Simulation summary

According to r²SCAN with semicore states, an O atom (bonded to 1 In and 2 Ga at 1.84 to 2.24 Å) in amorphous InGaZnO4 (cooled at 3 K/ps) (defect-free, quenched sample 3) (remark: such values missed their lab check; a learned potential made the glass) has an electric quadrupole coupling constant C_Q of the O-17 nucleus of 4.19 MHz.

At the HSE06 hybrid DFT level, As_Si–Ge_Si in α-quartz SiO2 in No. 154 (charge 0, spin 1/2, about C1 symmetry, nucleus: O with 1 Si at 1.62 Å and 1 As at 1.74 Å, 1.74 Å from the atom with the most spin) (remark: this charge is never the stable one) shows a ¹⁷O principal hyperfine coupling constant (smallest in magnitude) of -46.1 MHz, a ¹⁷O principal hyperfine coupling constant (middle by magnitude) of -46.5 MHz, a largest-magnitude principal value of the ¹⁷O hyperfine tensor of -59.9 MHz and a core correction A1c to the ¹⁷O Fermi-contact hyperfine coupling of 1.95 MHz.